First-principles data

Crystal	Space group	Functional	Result
NiTe2O5	Pnma	r²SCAN+U	shortest Te–O bond length 1.88 Å; shortest Ni–O bond length 2.03 Å
PdNbI6	C2/m	r²SCAN+rVV10 shifted to the HSE06 gap	static refractive index n(0) 2.70; electronic dielectric constant 7.32; n(589 nm) 3.28; long-wavelength refractive-index anisotropy 0.133; refractive-index anisotropy at 589 nm 0.647; direct optical absorption onset E_onset at 1 μm⁻¹ 1.47 eV
ScPt4Al3	R-3m	DFT-r2SCAN	color coordinate L* 82; redness (a*) 0.00; b* 11; C*ab 11
Sc3Cu2Ga	P4/mmm	DFT-r2SCAN	unscreened Drude plasma energy 4.26 eV; smallest eigenvalue of the unscreened plasma frequency tensor 3.60 eV; energy of the lowest plasmon mode 13.45 eV; −ε′/ε″ (633 nm) 0.04; total solar absorptance of an opaque surface 46 %; visible light transmission (VLT) through a 10 nm film 34 %